DFT results

Calculations on one impact of a neutral 25 eV Ar atom on pristine Al(111) (incident along the normal, aimed at a point 0.1 Å from the highest Al atom, on a line that passes 0.10 Å from Al at the top and 1.54 Å from Al 2.5 Å below the top, slab at 0 K) with r2SCAN molecular dynamics (remark: one trajectory, not a mean) yield a final kinetic energy of the scattered Ar atom of 1.33 eV, a fraction of incident energy retained by the reflected Ar of 5.3 %, a θ_out of reflected Ar w.r.t. the surface normal of 6 ° and a scattering angle of reflected Ar relative to the incident direction of 174 °. Calculations on one impact of a neutral 35 eV Ar atom on free monolayer of h-BN (incident along the normal, on a line that passes 0.71 Å from B at the top and 0.73 Å from N at the top, slab at 0 K) with r2SCAN molecular dynamics (remark: not checked against measurements; one trajectory, not a mean) yield a final kinetic energy of the scattered Ar atom of 0.76 eV, a fraction of incident energy retained by the reflected Ar of 2.2 %, a θ_out of reflected Ar w.r.t. the surface normal of 27 ° and a scattering angle of reflected Ar relative to the incident direction of 153 °. With r2SCAN molecular dynamics, we obtain for one impact of a neutral 35 eV Ar atom on initially adsorbate-free p(2×2) asymmetric-dimer Si(100) slab with Cl added at an areal density of 10.2 nm⁻² (incident along the normal, aimed at a point 0.1 Å from the highest Si atom, on a line that passes 1.85 Å from Cl 1.0 Å above the top and 0.10 Å from Si at the top, slab at 0 K) (remark: not checked against measurements; one trajectory, not a mean) a final kinetic energy of the scattered Ar atom of 1.15 eV, a fraction of incident energy retained by the reflected Ar of 3.3 %, a θ_out of reflected Ar w.r.t. the surface normal of 26 °, a scattering angle of reflected Ar relative to the incident direction of 154 °, a kinetic energy of the SiCl2 ejected from the front of 2.21 eV and an exit angle of the SiCl2 ejected from the front (from the normal) of 15 degrees. Calculations on one impact of a neutral 25 eV Ar atom on hydroxylated monoclinic HfO2 (-111) with terminal and bridging OH densities of 2.3 and 2.3 nm⁻², after substitution of Cl for OH at 4.6 nm⁻² (incident along the normal, on a line that passes 0.71 Å from Cl 1.5 Å above the top and 0.86 Å from Hf 0.8 Å below the top, slab at 0 K) with r2SCAN molecular dynamics (remark: not checked against measurements; one trajectory, not a mean) yield a final kinetic energy of the scattered Ar atom of 4.67 eV, a fraction of incident energy retained by the reflected Ar of 18.7 %, a θ_out of reflected Ar w.r.t. the surface normal of 41 °, a scattering angle of reflected Ar relative to the incident direction of 139 °, an energy along the normal that the Cl ejected from the front lacks to escape of 0.34 eV and a lateral kinetic energy of the Cl ejected from the front (as it comes clear) of 1.56 eV. With r2SCAN molecular dynamics, we obtain for one impact of a neutral 50 eV Ar atom on bare amorphous Al2O3 (incident along the normal, on a line that passes 0.79 Å from O 0.6 Å below the top and 0.88 Å from Al 1.2 Å below the top, slab at 0 K) (remark: not checked against measurements; one trajectory, not a mean; a learned potential made the glass) a final kinetic energy of the scattered Ar atom of 2.16 eV, a fraction of incident energy retained by the reflected Ar of 4.3 %, a θ_out of reflected Ar w.r.t. the surface normal of 38 ° and a scattering angle of reflected Ar relative to the incident direction of 142 °. Calculations on one impact of a neutral 25 eV Ar atom on β-phase Si3N4(0001) bearing NH2 and NH at 6.0 and 6.0 per nm², after addition of HCl at 5.3 per nm² (incident along the normal, on a line that passes 1.56 Å from Cl 2.5 Å above the top and 0.60 Å from H 0.7 Å above the top, slab at 0 K) with r2SCAN molecular dynamics (remark: not checked against measurements; one trajectory, not a mean) yield a final kinetic energy of the scattered Ar atom of 1.29 eV, a fraction of incident energy retained by the reflected Ar of 5.2 %, a θ_out of reflected Ar w.r.t. the surface normal of 27 ° and a scattering angle of reflected Ar relative to the incident direction of 153 °. Calculations on one impact of a neutral 35 eV Ar atom on amorphous SiO2 with fluorine, reconstructed (incident along the normal, aimed at a point 0.1 Å from the highest Si atom, on a line that passes 0.89 Å from F 0.8 Å above the top and 0.10 Å from Si 0.4 Å below the top, slab at 0 K) with r2SCAN molecular dynamics (remark: not checked against measurements; one trajectory, not a mean; a learned potential made the glass) yield a final kinetic energy of the scattered Ar atom of 3.99 eV, a fraction of incident energy retained by the reflected Ar of 11.4 %, a θ_out of reflected Ar w.r.t. the surface normal of 63 ° and a scattering angle of reflected Ar relative to the incident direction of 117 °. With RPBE molecular dynamics, we obtain for one impact of a neutral 50 eV Ar atom on pristine (100) facet of MgO (incident along the normal, aimed at a point 0.1 Å from the middle of the widest gap between the top atoms, on a line that passes 1.40 Å from O at the top and 1.45 Å from Mg at the top, slab at 0 K) (remark: not checked against measurements; one trajectory, not a mean) a final kinetic energy of the scattered Ar atom of 0.14 eV and a fraction of incident energy retained by the reflected Ar of 0.3 %. With r2SCAN molecular dynamics, we obtain for one impact of a neutral 75 eV Ar atom on pristine Mo(110) (incident along the normal, aimed at a point 0.1 Å from the middle of the widest gap between the top atoms, on a line that passes 1.56 Å from Mo at the top and 1.72 Å from Mo at the top, slab at 0 K) (remark: one trajectory, not a mean) a final kinetic energy of the scattered Ar atom of 2.27 eV, a fraction of incident energy retained by the reflected Ar of 3.0 %, a θ_out of reflected Ar w.r.t. the surface normal of 15 ° and a scattering angle of reflected Ar relative to the incident direction of 165 °.